Simulation summary

Va(P)⁰ in tetragonal In₄PAs₂Sb (space group No. 115) (pure-element reservoirs, 32-atom supercell) was studied in r²SCAN+D3(BJ), where its formation energy E_f equals 2.81 eV.
The (110) face of cubic MnAl (space group No. 221) (10.3 Å slab) was studied in r²SCAN+rVV10, where its computed band gap equals 0.00 eV.
Within v2-sregTM, Sn(Ga) in tetragonal Sr₂CuGaO₃S (space group No. 129) (with 25% tin) is found to have a computed highest occupied to lowest unoccupied eigenvalue gap of 0.000 eV.
Within HSE06, tetragonal Ca₃Ni₂O₆ (space group No. 139) is found to have a computed band gap of 0.00 eV.
The (001) face of monoclinic ZrGa₂Al₃ (space group No. 15) (15.6 Å slab) was studied in HSE06, where its WF equals 4.04 eV.
Au(Co) (13-fold site) in tetragonal ScTi₂Co₃ (space group No. 123) (1 in every 12 substituted) was studied in PBEsol, where its ΔE_sub equals 0.15 eV.
Within PBEsol+D3(BJ), Se(Te)⁰ in trigonal MgCd₂Se₂Te (space group No. 156) (calculated in a cell of 24 atoms) is found to have a computed largest spacing between adjacent energy levels near the Fermi level of 0.543 eV and a computed highest occupied to lowest unoccupied eigenvalue gap of 0.543 eV.
CaBi (space group P4/mmm) was studied in r²SCAN+D3(BJ)-ATM+SOC, where its density of states within about 0.4 eV of the Fermi energy equals 0.375 states/eV per atom.